Calculated properties

| compound | space group | theory | longitudinal speed of sound in a polycrystal [km/s] | transverse speed of sound in a polycrystal [km/s] | elastic Debye temperature [K] |
|---|---|---|---|---|---|
| Ca₄Te₃Se | No. 221 | GGA-PBEsol | 4.271 | 2.507 | 266.9 |